Computed values

KTaWMoSe6(0001) surface in P-6, no. 174 by r2SCAN+rVV10 (remark: may be polar) -> surface formation energy 0.52 J m⁻²
Zr3Ni2Si3(010) surface in Cmcm, no. 63, treated as non-magnetic by r²SCAN -> surface formation energy 1.89 J m⁻²
MgSiB2(211) surface in P42/mmc, no. 131 by r²SCAN -> surface formation energy 1.35 J m⁻²
CaZn2Sb2(10-13) surface in P-3m1, no. 164 by r²SCAN -> surface formation energy 0.48 J m⁻²
Li4Sc3Zr7Ir8Cu3Sn6Sb4 in P2, (100) surface by r²SCAN (remark: may be polar) -> surface formation energy 1.68 J m⁻²
V2W(12-31) surface in P-3m1, no. 164 by r²SCAN -> surface formation energy 3.10 J m⁻²
ZrMoC2(10-14) surface in P63/mmc, no. 194 by r²SCAN -> surface formation energy 2.83 J m⁻²
CaAu8Al4(111) surface in I4/mmm, no. 139 by r²SCAN -> surface formation energy 0.97 J m⁻²
Pb3Ir4O14(0001) surface in R-3m, no. 166 by r²SCAN -> surface formation energy 1.22 J m⁻²
TiVW2(110) surface in Fm-3m, no. 225 by r²SCAN -> surface formation energy 2.74 J m⁻²
KAgY2F8(001) surface in P21/m, no. 11 by r²SCAN -> surface formation energy 0.47 J m⁻²
LiNiSn(102) surface in Pnma, no. 62, treated as non-magnetic by r²SCAN -> surface formation energy 0.90 J m⁻²
Ni8PdPt3Ir4O32 in Pmm2, (010) surface by r²SCAN -> surface formation energy 1.08 J m⁻²
Eu3GaO in P21/m, (10-1) surface by r²SCAN -> surface formation energy 0.64 J m⁻²
Sr3Mg3Al8(011) surface in Immm, no. 71 by r²SCAN -> surface formation energy 0.89 J m⁻²
MgNi3B(100) surface in Pm-3m, no. 221 by r2SCAN+rVV10 -> surface formation energy 2.03 J m⁻²